Computed values

trigonal SrYPd<sub>2</sub>Ga<sub>2</sub> in P-3m1, No. 164
functional: DFT-r2SCAN
states at the Fermi level per eV per atom of its element (Sr 4d): 0.38
states at the Fermi level per eV per atom of its element (Y 4d): 0.61
states at the Fermi level per eV per atom of its element (Pd 4d): 0.21
states at the Fermi level per eV per atom of its element (Ga 4s): 0.030
states at the Fermi level per eV per atom of its element (Ga 4p): 0.91

orthorhombic TaMo in Cmmm, No. 65
functional: DFT-r2SCAN
mean Bader basin volume (Ta): 16.1 Å³
mean Bader basin volume (Mo): 17.3 Å³

orthorhombic CsUTaO<sub>6</sub> in Imma, No. 74
functional: DFT-r2SCAN
hole mass (along c): 2.1 m_e
hole mass (along b): 2.3 m_e
hole mass (along a): 3.9 m_e

Y2ScCu in Pnma
functional: DFT-r2SCAN
colour CIELAB (L*): 79
colour CIELAB (a*): -1
colour CIELAB (b*): 4
colour CIELAB (C*): 4

monoclinic Au<sub>3</sub>In<sub>2</sub>Ga<sub>2</sub> in C2/m, No. 12
functional: DFT-r2SCAN
nearest neighbours (Au–Ga): 2.55 Å
nearest neighbours (Au–In): 2.79 Å

Ba2Rh3AgSn4 in P-4m2
functional: DFT-r2SCAN
unscreened plasma energy of free electrons: 3.80 eV
least unscreened plasma energy over polarisations: 2.30 eV
lowest plasmon: 11.19 eV
plasmonic quality −ε1/ε2 at 633 nm: 0.64
sunlight absorbed by an opaque piece: 39 %
daylight through a 10 nm film: 42 %

monoclinic C<sub>12</sub>H<sub>8</sub>N<sub>2</sub>O<sub>6</sub>U in Cc, No. 9
functional: DFT-HSE06
calculated band gap: 4.08 eV

tetragonal BaPdSi<sub>3</sub> in I4mm, No. 107
functional: DFT-r2SCAN
permittivity at 633 nm (ε1): 1.4
permittivity at 633 nm (ε2): 12

Ra2MgMoO6 in Fm-3m
functional: DFT-r2SCAN
calculated least direct gap: 2.56 eV
calculated band gap with spin-orbit coupling: 2.54 eV

monoclinic MgHgS<sub>2</sub> in Cm, No. 8
functional: DFT-r2SCAN
electron mass (along [101]): 0.11 m_e
electron mass (along [10−1]): 0.33 m_e
electron mass (along b): 0.45 m_e

trigonal Bi<sub>4</sub>As<sub>2</sub>S<sub>3</sub> in P-3m1, No. 164
functional: r2SCAN shifted to the HSE06 gap + spin-orbit coupling
refractive index at long wavelengths: 6.57
electronic permittivity: 43.2
refractive index at 589 nm: 5.01
birefringence at long wavelengths: 1.464
birefringence at 589 nm: 0.554
onset of direct absorption at 1 per μm: 0.37 eV

Sc2MnGeC in P4/mmm
functional: DFT-r2SCAN
wavelength (dip in reflectance): 580 nm
reflectance (dip in reflectance): 43 %

triclinic AgAuBr<sub>3</sub> in P-1, No. 2
functional: r2SCAN+rVV10
states at the Fermi level per eV per atom of its element (Ag 4d): 0.098
states at the Fermi level per eV per atom of its element (Au 5d): 0.33
states at the Fermi level per eV per atom of its element (Br 4p): 0.23

BaPtGe2Si in I4mm
functional: DFT-r2SCAN
quadrupole coupling size (Ge): 48.8 MHz
highest NQR line (Ge): 7.90 MHz
field gradient Vzz (Si): -2.81 ×10²¹ V/m²
field gradient's asymmetry (Si): 0.00

tetragonal Ta<sub>4</sub>NiP in I422, No. 97
functional: DFT-r2SCAN
states at the Fermi level per eV per atom of its element (Ta 5d): 0.55
states at the Fermi level per eV per atom of its element (Ni 3d): 0.46
states at the Fermi level per eV per atom of its element (P 3p): 0.053

triclinic C<sub>16</sub>H<sub>16</sub>N<sub>2</sub>O<sub>4</sub> in P-1, No. 2
functional: r2SCAN+rVV10
electron mass (at 20° from the normal to the ac plane): 1.8 m_e
electron mass (at 16° from a): 2.4 m_e
electron mass (at 11° from the normal to the ab plane): 5.3 m_e